[DFT (PBEsol)] ordered AlP₀.₅As₀.₅ (space group R3m), +2.4% biaxial strain in the (0001) plane: lattice parameter a = 4.036 Å, c-axis length = 19.07 Å, volumetric mass density = 2.960 g/cc, nearest-neighbor distance averaged over all atoms = 2.411 Å, shortest P–neighbor distance in the first coordination shell = 2.373 Å, maximum first-shell bond length around phosphorus = 2.436 Å
[DFT (PBEsol)] CuO (space group Fm3̄m): lattice parameter a = 4.175 Å, volumetric mass density = 7.259 g/cc, nearest-neighbor distance averaged over all atoms = 2.088 Å, shortest O–neighbor distance in the first coordination shell = 2.088 Å, maximum first-shell bond length around oxygen = 2.088 Å; vs experiment: CuO (C2/c): density 6.5 g/cm³ (298 K)
[DFT (r2SCAN)] Nb₅TaC₆ (space group R32), at 3 GPa: lattice parameter a = 5.274 Å, c-axis length = 17.14 Å, volumetric mass density = 8.658 g/cc, nearest-neighbor distance averaged over all atoms = 2.260 Å
[PBE+D3(BJ)] AlTi₅I₂ (space group I4/mmm), -2% uniaxial strain along [001]: lattice parameter a = 3.925 Å, c-axis length = 21.57 Å, volumetric mass density = 5.198 g/cc, nearest-neighbor distance averaged over all atoms = 2.797 Å, shortest I–neighbor distance in the first coordination shell = 2.861 Å, maximum first-shell bond length around iodine = 2.861 Å
[DFT (PBEsol)] TaS₂, freestanding sheet: lattice parameter a = 3.298 Å, nearest-neighbor distance averaged over all atoms = 2.462 Å, z_max − z_min of the atomic positions = 3.120 Å, shortest S–neighbor distance in the first coordination shell = 2.462 Å, maximum first-shell bond length around sulfur = 2.462 Å
[DFT (PBEsol)] V₂CrInO₈ (space group C2/m), -2% biaxial strain in the (001) plane: lattice parameter a = 8.196 Å, unit cell dimension b = 5.508 Å, c-axis length = 6.458 Å, volumetric mass density = 4.519 g/cc, nearest-neighbor distance averaged over all atoms = 1.759 Å, shortest V–neighbor distance in the first coordination shell = 1.664 Å
[DFT (r2SCAN)] TaNb2WO8 (space group Cmm2): lattice parameter a = 6.960 Å, unit cell dimension b = 6.999 Å, c-axis length = 5.749 Å, volumetric mass density = 8.046 g/cc, nearest-neighbor distance averaged over all atoms = 2.002 Å
[DFT (PBEsol)] ordered Si₀.₂₅Ge₀.₇₅O₂ (space group Immm), +3% biaxial strain in the (001) plane: lattice parameter a = 5.845 Å, unit cell dimension b = 6.352 Å, c-axis length = 6.134 Å, volumetric mass density = 5.454 g/cc, nearest-neighbor distance averaged over all atoms = 1.871 Å, shortest O–neighbor distance in the first coordination shell = 1.806 Å
[rev-vdW-DF2] MgSnS₂ (space group P4mm), at 4 GPa: lattice parameter a = 4.800 Å, c-axis length = 14.83 Å, volumetric mass density = 4.026 g/cc, nearest-neighbor distance averaged over all atoms = 2.553 Å, average of the 4 shortest interatomic distances from the S site = 2.597 Å
[DFT (PBEsol)] VTi₃Si₈ (space group C222), +2% biaxial strain in the (001) plane: lattice parameter a = 8.273 Å, unit cell dimension b = 8.615 Å, c-axis length = 4.679 Å, volumetric mass density = 4.176 g/cc, nearest-neighbor distance averaged over all atoms = 2.527 Å, shortest Ti–neighbor distance in the first coordination shell = 2.549 Å
[DFT (PBEsol)] Ge₂Bi₂Te₅ (space group Cm), -2% uniaxial strain along [010]: lattice parameter a = 13.59 Å, unit cell dimension b = 5.976 Å, c-axis length = 9.576 Å, volumetric mass density = 7.196 g/cc, nearest-neighbor distance averaged over all atoms = 2.865 Å, shortest Te–neighbor distance in the first coordination shell = 2.743 Å; vs experiment: unstrained Ge2Bi2Te5 (trigonal, P-3m1): density 7.17 g/cm³ (293 K, from X-ray cell)
[DFT (PBE)] GaIn₂ScO₆ (space group R3), -3.6% biaxial strain in the (0001) plane: lattice parameter a = 5.192 Å, c-axis length = 14.92 Å, volumetric mass density = 6.298 g/cc, nearest-neighbor distance averaged over all atoms = 2.015 Å, shortest Sc–neighbor distance in the first coordination shell = 2.032 Å, maximum first-shell bond length around scandium = 2.168 Å
[DFT (PBE)] CrTb₂Si₃ (space group P6₃/mmc): lattice parameter a = 8.271 Å, c-axis length = 7.818 Å
[DFT (PBEsol)] Ti₂ScYO₇ (space group C2), +2% uniaxial strain along [100]: lattice parameter a = 6.642 Å, unit cell dimension b = 8.969 Å, c-axis length = 5.152 Å, volumetric mass density = 3.753 g/cc, nearest-neighbor distance averaged over all atoms = 1.887 Å, shortest Sc–neighbor distance in the first coordination shell = 2.083 Å
[DFT (PBEsol)] NaLi2CuO2 (space group I4mm), +3% biaxial strain in the (001) plane: lattice parameter a = 3.724 Å, c-axis length = 10.39 Å, volumetric mass density = 3.052 g/cc, nearest-neighbor distance averaged over all atoms = 1.934 Å, shortest Cu–neighbor distance in the first coordination shell = 1.788 Å, maximum first-shell bond length around copper = 1.805 Å
[DFT (PBEsol)] SnGe2O6 (space group C2), -2% biaxial strain in the (010) plane: lattice parameter a = 8.914 Å, unit cell dimension b = 4.996 Å, c-axis length = 5.762 Å, volumetric mass density = 4.659 g/cc, maximum first-shell bond length around oxygen = 1.950 Å, εzz (z normal to the (010) plane) = 1.204 %
[DFT (PBEsol)] hexagonal close-packed Zn: lattice parameter a = 2.636 Å, c-axis length = 4.671 Å, volumetric mass density = 7.723 g/cc, nearest-neighbor distance averaged over all atoms = 2.636 Å; vs experiment: a = 2.665, c = 4.947 Å (293 K), density 7134 kg/m³ (hcp, 298 K)
[DFT (PBE)] MoTaC₂ (space group P4/mmm), -2% uniaxial strain along [110]: lattice parameter a = 3.103 Å, c-axis length = 4.440 Å, volumetric mass density = 11.69 g/cc, nearest-neighbor distance averaged over all atoms = 2.168 Å, shortest Ta–neighbor distance in the first coordination shell = 2.168 Å, maximum first-shell bond length around tantalum = 2.220 Å
[DFT (PBEsol)] ordered NiSi₀.₂₅Ge₀.₇₅ (space group Pm), -0.75% biaxial strain in the (010) plane: lattice parameter a = 5.240 Å, unit cell dimension b = 3.439 Å, c-axis length = 5.652 Å, volumetric mass density = 7.837 g/cc, nearest-neighbor distance averaged over all atoms = 2.305 Å, shortest Si–neighbor distance in the first coordination shell = 2.256 Å
[DFT (PBE)] TiNiSi4 (space group Amm2), at 2 GPa: lattice parameter a = 3.600 Å, unit cell dimension b = 3.540 Å, c-axis length = 12.52 Å, volumetric mass density = 4.555 g/cc, nearest-neighbor distance averaged over all atoms = 2.461 Å, shortest Ni–neighbor distance in the first coordination shell = 2.439 Å
[DFT (PBE)] Pb4S3Se (space group R-3m): lattice parameter a = 4.285 Å, c-axis length = 41.99 Å, volumetric mass density = 7.491 g/cc, nearest-neighbor distance averaged over all atoms = 3.020 Å, shortest S–neighbor distance in the first coordination shell = 3.009 Å, maximum first-shell bond length around sulfur = 3.012 Å
[DFT (PBEsol)] Na3AlCSe (space group Ima2): lattice parameter a = 5.732 Å, unit cell dimension b = 12.68 Å, c-axis length = 6.587 Å, volumetric mass density = 2.594 g/cc, nearest-neighbor distance averaged over all atoms = 2.429 Å, shortest Se–neighbor distance in the first coordination shell = 2.683 Å
[DFT (PBEsol)] ordered Zr₀.₅Ti₀.₅O₂ (space group Cmmm): lattice parameter a = 6.634 Å, unit cell dimension b = 6.701 Å, c-axis length = 3.104 Å, volumetric mass density = 4.888 g/cc, nearest-neighbor distance averaged over all atoms = 1.987 Å, shortest Ti–neighbor distance in the first coordination shell = 1.956 Å; vs experiment: Zr0.5Ti0.5O2 (orthorhombic, Pbcn): density 5.06 g/cm³
[DFT (PBE)] VLaO₃ (space group Pm3̄m), at 2 GPa: lattice parameter a = 3.902 Å, volumetric mass density = 6.645 g/cc, nearest-neighbor distance averaged over all atoms = 2.113 Å, average of the 6 shortest interatomic distances from the V site = 1.951 Å; vs experiment: VLaO3 (perovskite, Pm-3m) at ambient pressure: a = 3.91 Å
[DFT (PBEsol)] InTaScC (space group P6₃mc), +0.8% biaxial strain in the (0001) plane: lattice parameter a = 3.232 Å, c-axis length = 14.55 Å, volumetric mass density = 8.900 g/cc, nearest-neighbor distance averaged over all atoms = 2.410 Å, shortest C–neighbor distance in the first coordination shell = 2.170 Å, maximum first-shell bond length around carbon = 2.262 Å
[DFT (PBE)] TiWO5 (space group Amm2), -3% biaxial strain in the (100) plane: lattice parameter a = 3.802 Å, unit cell dimension b = 3.710 Å, c-axis length = 12.46 Å, volumetric mass density = 5.890 g/cc, nearest-neighbor distance averaged over all atoms = 1.869 Å, shortest W–neighbor distance in the first coordination shell = 1.792 Å
[DFT (PBE)] Ta4Nb4As3P5 (space group Pm), +1.6% uniaxial strain along [100]: lattice parameter a = 6.895 Å, unit cell dimension b = 3.368 Å, c-axis length = 11.49 Å, volumetric mass density = 9.182 g/cc, nearest-neighbor distance averaged over all atoms = 2.555 Å, shortest Ta–neighbor distance in the first coordination shell = 2.522 Å
[DFT (PBE)] GaBiO₃ (space group C2/m): lattice parameter a = 12.39 Å, unit cell dimension b = 3.238 Å, c-axis length = 7.172 Å, volumetric mass density = 7.839 g/cc, nearest-neighbor distance averaged over all atoms = 2.052 Å, conventional unit cell angle β = 105.9 deg
[DFT (PBEsol)] ordered In₀.₇₅Al₀.₂₅As (space group Cm), -0.5% biaxial strain in the (001) plane: lattice parameter a = 13.93 Å, unit cell dimension b = 4.207 Å, c-axis length = 7.341 Å, volumetric mass density = 5.256 g/cc, nearest-neighbor distance averaged over all atoms = 2.537 Å, shortest In–neighbor distance in the first coordination shell = 2.601 Å
[PBE+D3(BJ)] ZnSiN₂ (space group R3m): lattice parameter a = 3.060 Å, c-axis length = 15.56 Å, volumetric mass density = 4.797 g/cc, nearest-neighbor distance averaged over all atoms = 1.779 Å
[DFT (PBEsol)] Zn₅AuAgMg₅ (space group Pm), -1.5% biaxial strain in the (010) plane: lattice parameter a = 5.081 Å, unit cell dimension b = 3.061 Å, c-axis length = 13.49 Å, volumetric mass density = 5.965 g/cc, nearest-neighbor distance averaged over all atoms = 2.745 Å, shortest Zn–neighbor distance in the first coordination shell = 2.658 Å
[DFT (PBE)] ordered W₀.₅Mo₀.₅Te₂, freestanding sheet: lattice parameter a = 3.548 Å, unit cell dimension b = 6.146 Å, nearest-neighbor distance averaged over all atoms = 2.731 Å, z_max − z_min of the atomic positions = 3.619 Å, shortest Te–neighbor distance in the first coordination shell = 2.730 Å, maximum first-shell bond length around tellurium = 2.735 Å